Computed values

| crystal | case | method | remark | thermochemical onset at 0 K [eV] |
|---|---|---|---|---|
| gas-phase ion-pair formation e⁻ + BMeEt → BMe⁺ + C2H5⁻ + e⁻ | - | ωB97M-V//ωB97X-D3(BJ) | not checked against measurements | 12.00 |
| gas-phase reaction e + SiCl3(OSiH3) → SiCl2(OSiH3) + Cl⁺ + 2e | - | ωB97M-V//ωB97X-D3(BJ) | not checked against measurements | 17.88 |
| gas-phase dissociative ionization e⁻ + NHMe → CH2=NH + H⁺ + 2 e⁻ | parent molecule: methylaminyl radical | B2GP-PLYP-D3(BJ)//ωB97X-D3(BJ) | not checked against measurements | 14.87 |
| MoF + Cl⁻ channel of DEA to gaseous MoFCl | - | ωB97M-V//ωB97X-D3(BJ) | not checked against measurements | 0.51 |
| the gas-phase dissociative electron attachment e⁻ + Sn(O)H → SnO⁻ + H | - | r²SCAN-D4//ωB97X-D3(BJ) | not checked against measurements | 0.17 |
| gas-phase NH2⁺ formation via e⁻ + InCl(NH2) → InCl + NH2⁺ + 2e⁻ | - | ωB97M-V//ωB97X-D3(BJ) | not checked against measurements | 12.04 |
| gas-phase dissociative ionization e⁻ + SnMe3(acac) → SnMe2(acac) + CH3⁺ + 2 e⁻ | acac: acetylacetonato | B2GP-PLYP-D3(BJ)//ωB97X-D3(BJ) | not checked against measurements | 12.54 |
| the gas-phase dissociative ionization e⁻ + IF6 → IF5 + F⁺ + 2 e⁻ | - | ωB97M-V//ωB97X-D3(BJ) | not checked against measurements | 18.47 |